[r2SCAN+rVV10//rev-vdW-DF2] NH₃* dissociation to NH₂* + H* over Si-terminated TiSi(210) (lattice constants b < c < a) (remark: the same calculation in rev-vdW-DF2 missed its lab check): reaction barrier measured from the adsorbed reactant = 1.37 eV, E_TS − E(gas-phase reactant) = 0.08 eV
[r²SCAN] β-Ga2O3 (C2/m) with Zr on 4.17% of the Ga sites (1.6×10²¹ cm⁻³), periodic array of neutral dopants, site beside 6 O, at the undoped r2SCAN lattice, a competing form, moved to the site beside 4 O, site symmetry m (remark: not checked against measurements): energy relative to the preferred form with site symmetry m = 0.78 eV, mean nearest-neighbour distance of zirconium = 1.953 Å, shortest nearest-neighbour bond length at the zirconium atom = 1.939 Å, longest Zr nearest-neighbor bond length = 1.976 Å, displacement of the Zr atom from its ideal lattice site = 0.14 Å
[rev-vdW-DF2] cyclo-CCH(O)CH₂CH₂CCHCHCH adsorbed on Rh(111): nearest surface Rh distance from adsorbate O = 1.98 Å, nearest surface Rh distance from adsorbate C = 2.04 Å, O-C bond length of the adsorbed species = 1.41 Å, maximum C–C bond distance in the adsorbate = 1.55 Å
[r2SCAN ΔSCF on r2SCAN+rVV10 geometries] clean m-ZrO₂(1̄11), surface Zr atom (bonded to 6 O, and to S of the adsorbate; 1.3 Å below the adsorbate-free surface's top heavy atom) beside reacted H2S (split into SH (on Zr) and H (on O)), θ = 0.75 nm⁻² (remark: its lab check passed, but had no case like this; its calibration, in a metal, may not carry over; other products may be lower; less sure for a transition metal in a compound): Zr 3d5/2 XPS binding energy referred to the vacuum level of the surface before adsorption and calibrated to a single measured peak = 186.55 eV
[LAK on r2SCAN geometries] indium zinc oxide (amorphous, 1 In per 3 Zn), Zn atom (bonded to 4 O; 3.70 Å from the defect) at an O vacancy holding one H (charge -1; as H on metal; the missing O was bonded to 1 In and 3 Zn; nearest metals Zn at 1.5 Å, Zn at 1.8 Å, In at 2.0 Å, Zn at 2.5 Å and Zn at 3.1 Å) (remark: such values missed their lab check; a learned potential made the glass; it may ionize in a larger cell; metals trap two of the electrons, and in HSE06 such forms are almost never as stable as charge +1): ⁶⁷Zn quadrupolar coupling constant C_Q = 22.4 MHz
[harmonic transition-state theory on rev-vdW-DF2] reaction Mo((CH3)3CN)2(N(CH3)2)(NH3)* → Mo((CH3)3CN)2(NH3)* + N(CH3)2* on Mo/N-terminated β-Mo2N(001) (remark: this method missed its lab check on barriers; the program warned about an electronic state; the barrier may be too low, as DFT didn't follow the whole path): log₁₀ of the forward rate constant k_f (s⁻¹) at 200 °C = 4.3, log₁₀ of the forward rate constant k_f (s⁻¹) at 300 °C = 6.0, log₁₀ of the forward rate constant k_f (s⁻¹) at 400 °C = 7.1, common logarithm of the rate constant of the back reaction in s⁻¹ per site, at 300 °C and unit coverages = 4.3
[r²SCAN] InGaZnO₄ (amorphous), O atom (bonded to 2 In and 1 Ga; 3.91 Å from the defect) at an O vacancy holding one H (charge -1; as H on metal; the missing O was bonded to 1 Ga and 2 Zn; nearest metals Ga at 1.7 Å, Zn at 1.9 Å, Zn at 2.1 Å, Ga at 3.2 Å and Ga at 3.6 Å) (remark: such values missed their lab check; a learned potential made the glass; it may ionize in a larger cell; metals trap two of the electrons, and in HSE06 such forms are almost never as stable as charge +1): nuclear quadrupole coupling constant C_Q of ¹⁷O = -5.01 MHz, asymmetry parameter η of the electric field gradient tensor = 0.72
[r2SCAN on HSE06 geometries] alpha-quartz silica (P3₂21), Hᵢ–Zr_Si, charge 0, spin 1/2, about C1 symmetry, nucleus: Si with 4 O at 1.61 to 1.67 Å, 3.14 Å from the atom with the most spin (remark: this charge is never the stable one): Voronoi spin population of the atom = 0.081 electrons
[scalar-relativistic MP2] Cl–Bi pair (neutral atoms, isolated), b = 0 trajectory on the lowest electronic state found, as a function of relative translational energy (remark: not checked against measurements): r_min(E = 300 eV) = 0.876 Å, r_min(E = 1000 eV) = 0.629 Å, r_min(E = 3000 eV) = 0.4377 Å
[HSE] monoclinic hafnia (P2₁/c), V_O center, O site, CN = 3 (Hf), d_avg = 2.08 Å, M = 1 μB (q = +1), 0 μB (q = 0), metastable at q = 0 (remark: the host also self-traps holes; such barriers missed their lab check, and real ones can be far lower): E_b,p (classical, CC diagram, q = 0 before capture) = 2.31 eV, hole capture barrier from Marcus theory (initial charge state 0) = 2.29 eV
[optB88-vdW//r2SCAN+rVV10] bare W(110) surface, reaction Mo(NMe2)4 → Mo(NMe2)3* + NMe2* (Mo(NMe2)4 = tetrakis(dimethylamido)molybdenum) at a full inhibitor layer of (dimethylamino)trimethylsilane (bound by SiMe3(NMe2) → SiC5H14N* + ½ H2; 2.0 per nm²), 1.48 nm² supercell (remark: not checked against measurements; the inhibitors move aside, over an unknown barrier): saddle-point energy relative to the isolated reactants = 1.63 eV, barrier height measured from the adsorbed state = 2.44 eV, TS energy on the inhibited surface relative to that on the uninhibited surface, each at its best site = 5.79 eV
[r2SCAN+rVV10//rev-vdW-DF2] adsorbed CH₃N(C)CH on Co(0001) (remark: the same calculation in rev-vdW-DF2 missed its lab check): formation energy w.r.t. CH₄(g) + NH₃(g) + H₂(g) = 4.73 eV